r2SCAN run on ThAuSi (thorium gold silicide) in P-6m2 finished: absorption cross section per unit volume of a small sphere in water from 400 to 700 nm = 15 μm²/μm³, absorption cross section per unit volume of a small sphere in water from 700 to 1350 nm = 5.9 μm²/μm³
r2SCAN run on intermetallic SrPt2In in Pmma finished: absorption cross section per unit volume of a small sphere in water from 400 to 700 nm = 23 μm²/μm³, absorption cross section per unit volume of a small sphere in water from 700 to 1350 nm = 5.6 μm²/μm³
r2SCAN run on NbAl2 in Cmcm finished: absorption cross section per unit volume of a small sphere in water from 400 to 700 nm = 13 μm²/μm³, absorption cross section per unit volume of a small sphere in water from 700 to 1350 nm = 5.3 μm²/μm³
r2SCAN+rVV10 run on intermetallic LaMgBi2 in P4/mmm finished: absorption cross section per unit volume of a small sphere in water from 400 to 700 nm = 22 μm²/μm³, absorption cross section per unit volume of a small sphere in water from 700 to 1350 nm = 5.0 μm²/μm³
r2SCAN run on YCu2Ga in P63/mmc finished: absorption cross section per unit volume of a small sphere in water from 400 to 700 nm = 20 μm²/μm³, absorption cross section per unit volume of a small sphere in water from 700 to 1350 nm = 9.9 μm²/μm³
r2SCAN run on intermetallic Y2Pt5Cu5 in Pmmm finished: absorption cross section per unit volume of a small sphere in water from 400 to 700 nm = 19 μm²/μm³, absorption cross section per unit volume of a small sphere in water from 700 to 1350 nm = 4.4 μm²/μm³
r2SCAN run on intermetallic Rh3Ir2Pt4 in C2/m finished: absorption cross section per unit volume of a small sphere in water from 400 to 700 nm = 7.6 μm²/μm³, absorption cross section per unit volume of a small sphere in water from 700 to 1350 nm = 1.6 μm²/μm³
r2SCAN run on intermetallic YCu4 in I4/mmm finished: absorption cross section per unit volume of a small sphere in water from 400 to 700 nm = 26 μm²/μm³, absorption cross section per unit volume of a small sphere in water from 700 to 1350 nm = 3.7 μm²/μm³
r2SCAN run on HfIr2Al3 in Pmc21 finished: absorption cross section per unit volume of a small sphere in water from 400 to 700 nm = 11 μm²/μm³, absorption cross section per unit volume of a small sphere in water from 700 to 1350 nm = 5.2 μm²/μm³
r2SCAN run on intermetallic Ta6CrGa2 in P-62m finished: absorption cross section per unit volume of a small sphere in water from 400 to 700 nm = 12 μm²/μm³, absorption cross section per unit volume of a small sphere in water from 700 to 1350 nm = 4.2 μm²/μm³
r2SCAN run on intermetallic LaCu2Ga3 in P6/mmm finished: absorption cross section per unit volume of a small sphere in water from 400 to 700 nm = 14 μm²/μm³, absorption cross section per unit volume of a small sphere in water from 700 to 1350 nm = 3.7 μm²/μm³
r2SCAN run on Ga3Sn in Fm-3m finished: absorption cross section per unit volume of a small sphere in water from 400 to 700 nm = 2.1 μm²/μm³, absorption cross section per unit volume of a small sphere in water from 700 to 1350 nm = 0.86 μm²/μm³
r2SCAN run on Ba2Pt4Sn3As (barium platinum tin arsenide) in P-4m2 finished: absorption cross section per unit volume of a small sphere in water from 400 to 700 nm = 28 μm²/μm³, absorption cross section per unit volume of a small sphere in water from 700 to 1350 nm = 5.2 μm²/μm³
r2SCAN run on SrCu4Sb2 (strontium copper antimonide) in P4_2/mnm finished: absorption cross section per unit volume of a small sphere in water from 400 to 700 nm = 17 μm²/μm³, absorption cross section per unit volume of a small sphere in water from 700 to 1350 nm = 5.7 μm²/μm³
r2SCAN run on La2NiPd4Ga3 in P-4m2 finished: absorption cross section per unit volume of a small sphere in water from 400 to 700 nm = 24 μm²/μm³, absorption cross section per unit volume of a small sphere in water from 700 to 1350 nm = 5.0 μm²/μm³
r2SCAN run on intermetallic Pt6AgZn10 in P-31m finished: absorption cross section per unit volume of a small sphere in water from 400 to 700 nm = 24 μm²/μm³, absorption cross section per unit volume of a small sphere in water from 700 to 1350 nm = 2.2 μm²/μm³
r2SCAN run on Y4C2TeS in P-6m2 finished: absorption cross section per unit volume of a small sphere in water from 400 to 700 nm = 13 μm²/μm³, absorption cross section per unit volume of a small sphere in water from 700 to 1350 nm = 4.3 μm²/μm³
r2SCAN+rVV10 run on SrLa2AlO (strontium lanthanum aluminum oxide) in P4/mmm finished: absorption cross section per unit volume of a small sphere in water from 400 to 700 nm = 26 μm²/μm³, absorption cross section per unit volume of a small sphere in water from 700 to 1350 nm = 4.7 μm²/μm³
r2SCAN run on TiNb10 in C2/m finished: absorption cross section per unit volume of a small sphere in water from 400 to 700 nm = 14 μm²/μm³, absorption cross section per unit volume of a small sphere in water from 700 to 1350 nm = 4.0 μm²/μm³
r2SCAN run on intermetallic RuRh5Ga6 in Immm finished: absorption cross section per unit volume of a small sphere in water from 400 to 700 nm = 14 μm²/μm³, absorption cross section per unit volume of a small sphere in water from 700 to 1350 nm = 6.4 μm²/μm³
r2SCAN run on intermetallic BaRuZn2Ga in P4/mmm finished: absorption cross section per unit volume of a small sphere in water from 400 to 700 nm = 13 μm²/μm³, absorption cross section per unit volume of a small sphere in water from 700 to 1350 nm = 12 μm²/μm³
r2SCAN run on Cu2SnO3 (copper tin oxide) in Imm2 finished: absorption cross section per unit volume of a small sphere in water from 400 to 700 nm = 20 μm²/μm³, absorption cross section per unit volume of a small sphere in water from 700 to 1350 nm = 11 μm²/μm³
r2SCAN run on Ni2Rh in Immm finished: absorption cross section per unit volume of a small sphere in water from 400 to 700 nm = 10 μm²/μm³, absorption cross section per unit volume of a small sphere in water from 700 to 1350 nm = 2.8 μm²/μm³
r2SCAN run on ScNi4Ga in Cmmm finished: absorption cross section per unit volume of a small sphere in water from 400 to 700 nm = 18 μm²/μm³, absorption cross section per unit volume of a small sphere in water from 700 to 1350 nm = 4.5 μm²/μm³